Simulation summary

an optimally tuned hybrid (PBE-based, with a spin-orbit correction) run on HfO4Si (I4_1/amd) finished: calculated lowest direct band gap minus fundamental band gap from the optimally tuned hybrid = 0.40 eV
DFT-r2SCAN run on Ir5Pt4 (I4/mmm), (211) surface finished: specific surface energy = 2.4 J/m^2
DFT-r2SCAN run on Bi4La2O9 (C2) finished: maximum thickness-extensional electromechanical coupling k_t² = 7.03 %, highest longitudinal piezoelectric charge constant = 24.0 pC/N, e_33,max = 1.77 C/m2, highest e31,f of a substrate-clamped film = 1.88 C/m2, maximum piezoelectric voltage constant g_33 = 59.5 mV m/N, largest ratio of the squared effective piezoelectric coefficient e31,f to the absolute permittivity = 7.8 GPa
DFT-r2SCAN run on GeTe3Y4 (Pm-3m) finished: magnetic moment = 0.0 μ_B/atom
Boltzmann equation in r2SCAN run on BaPSn (P4/nmm) (remark: without scattering by electrons; metallic, and in good metals electrons carry most of the heat; the lattice part leaves out scattering by electrons, so may be too high) finished: κ_L anisotropy (max/min) at 300 K from the r²SCAN phonon BTE = 1.24, lowest principal lattice thermal conductivity at 300 K from the phonon Boltzmann equation with r2SCAN force constants = 0.84 W m-1 K-1, average lattice thermal conductivity at 300 K (r2SCAN) = 0.913 W m-1 K-1
G₀W₀@HSE06 run on HgZnTeSe (R3m), start: HSE06 finished: smallest direct quasiparticle gap from G0W0 on top of HSE06 = 0.94 eV, E_g^dir − E_g (HSE06+G0W0) = 0.00 eV
DFT-r2SCAN run on IrGa2Si2 (C2/m) finished: ΔH_f = -0.2 eV atom⁻¹
DFT-PBEsol run on AlC2Ti4 (Cmcm) finished: ΔH_f = -0.7 eV atom⁻¹
DFT-r2SCAN run on C3NbZr2 (Pnma) finished: lowest principal value of ρ_e-ph at 300 K from the r2SCAN functional = 30.16 uOhm cm
r2SCAN+rVV10 run on In5RbS8 (C2/m) finished: bulk modulus K = 48 GPa
DFT-r2SCAN run on Sc2GeAs (Cmcm), (111) surface finished: E_vac − E_F = 4.0 eV
DFT-r2SCAN run on Ba3CdO4 (R-3c) finished: density = 6.26 g/cm^3, energy relative to the most stable decomposition products = 77 meV/atom, E_coh per atom = 4.65 eV atom⁻¹